Computed values

PBEsol predicts that Lu1 O6 Sr2 W1 [C2/m] has a wavenumber of the lowest-lying optical phonon at the Brillouin zone centre (negative if imaginary) of 69.46 cm^-1.

HSE06 predicts that K1 Na1 Se1 [P4/nmm] has a computed smallest direct gap of 2.481 eV.

r2SCAN predicts that Br6 Lu1 Rb3 [R-3] has a computed VBM–CBM gap of 5.1 eV.

r2SCAN gives Al5 As1 P2 Sb2 [R3m] (-1% biaxial strain in the (0001) plane) a wavenumber of the lowest-lying optical phonon at the Brillouin zone centre (negative if imaginary) of 44.42 cm^-1.